DFT results

Formula & Symmetry & Theory & Absorption of a small sphere in water (400 to 700 nm) [μm²/μm³] & Absorption of a small sphere in water (700 to 1350 nm) [μm²/μm³] \\
\hline
Sc$_3$AgZn$_8$ & #160 & DFT (r2SCAN) & 20 & 4.3 \\
Ag$_2$InAl$_2$ & #127 & DFT (r2SCAN) & 7.2 & 1.9 \\
NiPd3Ga4 & R3 & DFT (r2SCAN) & 14 & 5.0 \\
Mg$_8$Pd$_2$Cu & #12 & DFT (r2SCAN) & 17 & 2.5 \\
Mg$_2$CuGe$_2$ & #12 & DFT (r2SCAN) & 8.4 & 6.6 \\
MgNiPt$_2$ & #65 & DFT (r2SCAN) & 17 & 4.5 \\
ScMg3Zn8 & R3m & DFT (r2SCAN) & 10 & 3.0 \\
Ba$_2$NiOsO$_6$ & #164 & r2SCAN+U & 4.8 & 1.3 \\
Zr$_2$Be$_2$Tl & #65 & DFT (r2SCAN) & 14 & 5.4 \\
Ta$_2$Nb$_2$Rh & #139 & DFT (r2SCAN) & 14 & 2.6 \\
Ti$_6$Ir$_5$Cu & #71 & DFT (r2SCAN) & 11 & 4.5 \\
Fe$_5$Ga$_3$ & #65 & DFT (r2SCAN) & 19 & 5.3 \\
La$_2$Cu$_5$Zn$_{12}$ & #166 & DFT (r2SCAN) & 19 & 3.7 \\
TaWMo$_2$ & #44 & DFT (r2SCAN) & 10 & 4.1 \\
CsCl-type ScZn & - & DFT (r2SCAN) & 17 & 7.0 \\
V$_2$W$_3$Mo$_2$ & #12 & DFT (r2SCAN) & 10 & 4.0 \\